{"formula": "Ba-doped SrTiO3 perovskite (4 Ba replacing Sr per 8 f.u.)", "case": "one quasi-random cell, (001) film at +2% biaxial strain, space group Ama2, pseudocubic axes a ≤ b, single domain at 0 K and fixed strain", "xc": "LDA", "remark": "the same calculation in r2SCAN+rVV10 missed its lab check; for one orientation of the dopants; the cell is polar, so this may be a frozen ferroelectric's response; omits the quantum motion that keeps real SrTiO3 non-polar", "permittivity between fields of ±1 MV/cm (normal to the film)": 88.9, "polarization induced by 1 MV/cm (normal to the film) [μC/cm²]": 7.78, "energy density stored at 1 MV/cm (normal to the film) [J/cm³]": 3.75}
{"formula": "gas-phase dissociative ionization e⁻ + GaMe2(OiPr) → GaMe(OiPr) + CH3⁺ + 2 e⁻", "xc": "ωB97M-V//ωB97X-D3(BJ)", "remark": "not checked against measurements", "thermochemical threshold energy at 0 K [eV]": 12.95}
{"formula": "α-aluminum(III) oxide", "sg": "No. 167", "case": "iridium atom occupying an aluminum lattice site, lowest-energy structure taken separately for each charge", "xc": "r2SCAN", "remark": "not checked against measurements", "transition level above valence band (+1/0) [eV]": 1.77, "pressure coefficient of the transition level's height above the valence band (+1/0) [meV/GPa]": 0, "pressure coefficient of the transition level's depth below the conduction band (+1/0) [meV/GPa]": 50}
{"formula": "gaseous SiCl2(NMe2)", "case": "name: dichloro(dimethylamido)silicon", "xc": "r2SCAN-D4//ωB97X-D3(BJ)", "remark": "not checked against measurements", "vertical ionization energy [eV]": 7.70, "adiabatic ionization energy [eV]": 6.75, "vertical electron affinity [eV]": 0.93, "adiabatic electron affinity [eV]": 2.06, "anion vertical detachment energy [eV]": 3.01}
{"formula": "amorphous HfO2 bearing 6.7 OH groups per square nanometer", "case": "Cl atom (in Cl3Si; bonded to Si; one of 3 alike) of reacted SiCl4 (split into Cl3Si (on O) and Cl (on Hf)), adsorbate coverage of 0.84 per nm²", "xc": "r2SCAN ΔSCF on r2SCAN+rVV10 geometries", "remark": "not checked against measurements; one small patch, and a learned potential made the glass; other products may be lower", "core-level Cl 2p3/2 binding-energy shift (relative to Cl bonded to Si in gaseous SiCl4) [eV]": -1.63, "initial-state part of the Cl 2p3/2 shift (relative to Cl bonded to Si in gaseous SiCl4) [eV]": -0.72, "final-state (screening) part of the Cl 2p3/2 shift (relative to Cl bonded to Si in gaseous SiCl4) [eV]": -0.91}
{"formula": "C-substituted Si (Fd-3m, dopant site fraction 3.12%, dopant density 1.5×10²¹ cm⁻³)", "case": "periodic arrangement of neutral dopant atoms, cell size and shape as in the undoped r2SCAN bulk", "xc": "r2SCAN", "remark": "not checked against measurements", "calculated change in the band gap from the dopants' lattice strain alone [eV]": -0.063}
{"formula": "clean Ru(0001)", "case": "reaction [C7H5O]* + HfCl4 → Cl* + [C7H5O]HfCl3* at a full inhibitor layer of benzaldehyde (bound by benzaldehyde → C7H5O* + ½ H2; 2.5 per nm²), A = 1.57 nm² per cell", "xc": "rev-vdW-DF2//r2SCAN+rVV10", "remark": "not checked against measurements", "reaction energy (from the separated reactants to the adsorbed products) [eV]": -1.02}
{"formula": "a shorted capacitor of polar (Pca21) HfO2 (001) between Ta-ended TaC(111) electrodes", "case": "8 cation planes thick, rock-salt TaC strained to fit the film, abrupt single-domain model, polarization counted from cubic fluorite", "xc": "HSE06 band edges on the r2SCAN+rVV10 line-up", "remark": "this method missed its lab check", "electron barrier (interface that the polarization points away from) [eV]": 1.81, "electron barrier (interface that the polarization points toward) [eV]": 2.43, "hole barrier (interface that the polarization points away from) [eV]": 4.36, "hole barrier (interface that the polarization points toward) [eV]": 3.74}